- Ag2 I4 Mg1 in P-42m: PET-MAD-S 1.6 (machine-learned potential) shear modulus (Hill average) 5.34 GPa, Young's modulus (Hill average) 14.31 GPa, elastic constant C11 19.50 GPa, elastic constant C12 11.28 GPa, elastic constant C13 13.84 GPa, elastic constant C33 18.51 GPa
- Cu2ScAlS4 in I-42m: DFT-PBEsol shear modulus (Hill average) 16.63 GPa, Young's modulus (Hill average) 46.84 GPa, elastic constant C11 103.9 GPa, elastic constant C12 91.23 GPa, elastic constant C13 72.45 GPa
- In1 Pd1 Pt1 Sc1 in F-43m: MACE-MPA-0 (machine-learned potential) shear modulus (Hill average) 27.34 GPa, Young's modulus (Hill average) 76.22 GPa, elastic constant C11 126.3 GPa, elastic constant C12 116.3 GPa, elastic constant C44 68.99 GPa, Poisson's ratio (Hill average) 0.394
- Bi1 Br2 Sr2 in I4/mmm: SevenNet-0 (machine-learned potential) shear modulus (Hill average) 12.00 GPa, Young's modulus (Hill average) 32.14 GPa, elastic constant C11 52.90 GPa, elastic constant C12 31.77 GPa, elastic constant C13 15.21 GPa, elastic constant C33 69.41 GPa